[r2SCAN ΔSCF on r2SCAN+rVV10 geometries] bare CoSi2(111), ending in a Si-Co-Si trilayer, Br atom (bonded to Si and Co of the surface) of reacted TiBr4 (split into Br3Ti (on Co and Si) and Br (on Co and Si)), coverage 0.91 per nm² (remark: not checked against measurements; other products may be lower): Br 3d5/2 binding energy shift relative to Br bonded to Ti in gas-phase TiBr4 (work function of the adsorbate-free surface added) = -1.61 eV, Br 3d5/2 BE shift, initial-state part (adsorbate-free surface WF added, reference: Br bonded to Ti in gas-phase TiBr4) = 0.79 eV, Br 3d5/2 BE shift due to final-state effects, referenced to Br bound to Ti in TiBr4 vapor (WF of the adsorbate-free surface added to the BE) = -2.40 eV
[PBEsol ΔSCF on r2SCAN+rVV10 geometries] uncovered (0001) face of cobalt, Br atom (bonded to Hf, and to 3 Co of the surface; one of 2 alike) of intact adsorbed HfBr4, surface coverage 1.19 nm⁻² (remark: not checked against measurements): Br 3d5/2 binding energy shift relative to Br bonded to Hf in gas-phase HfBr4 (work function of the adsorbate-free surface added) = -1.67 eV